Computed values

Compound, Symmetry, Theory, Result
ZnRh2Sr3, "R-3c, #167", r2SCAN meta-GGA, average QTAIM charge of Sr 1.25 e; average QTAIM charge of Rh -1.58 e; average QTAIM charge of Zn -0.60 e
ZnAgF5, "P-1, #2", r2SCAN meta-GGA, average QTAIM charge of Ag 1.54 e; average QTAIM charge of Zn 1.58 e; average QTAIM charge of F -0.62 e
NiSr2Ge3, "Fmmm, #69", r2SCAN meta-GGA, average QTAIM charge of Sr 1.39 e; average QTAIM charge of Ni -0.55 e; average QTAIM charge of Ge -0.74 e
Ag5Pd2La4, "P2/m, #10", r2SCAN meta-GGA, average QTAIM charge of La 1.45 e; average QTAIM charge of Pd -1.12 e; average QTAIM charge of Ag -0.71 e
Ag2H3F6, "C2/c, #15", r2SCAN meta-GGA, average QTAIM charge of Ag 1.09 e; average QTAIM charge of H 0.74 e; average QTAIM charge of F -0.73 e
SnMnCr2N, "P4/mmm, #123", r2SCAN meta-GGA, average QTAIM charge of Cr 0.85 e; average QTAIM charge of Mn 0.82 e; average QTAIM charge of Sn -0.80 e; average QTAIM charge of N -1.71 e
Zn2Au5Ag, "Immm, #71", r2SCAN meta-GGA, average QTAIM charge of Ag 0.17 e; average QTAIM charge of Au -0.26 e; average QTAIM charge of Zn 0.56 e
Mo3ScB4, "Amm2, #38", r2SCAN meta-GGA, average QTAIM charge of Sc 1.48 e; average QTAIM charge of Mo 0.63 e; average QTAIM charge of B -0.84 e
TlLi3, "Fm-3m, #225", r2SCAN meta-GGA, average QTAIM charge of Li 0.84 e; average QTAIM charge of Tl -2.53 e
C13H17NO4, "P-1, #2", r2SCAN+rVV10, average QTAIM charge of C 0.34 e; average QTAIM charge of H 0.10 e; average QTAIM charge of O -1.23 e; average QTAIM charge of N -1.28 e
BeZnSe2, "Cm, #8", r2SCAN meta-GGA, average QTAIM charge of Zn 0.82 e; average QTAIM charge of Be 1.64 e; average QTAIM charge of Se -1.23 e
AgLaSrGe, "F-43m, #216", r2SCAN meta-GGA, average QTAIM charge of Sr 1.31 e; average QTAIM charge of La 1.41 e; average QTAIM charge of Ag -1.02 e; average QTAIM charge of Ge -1.70 e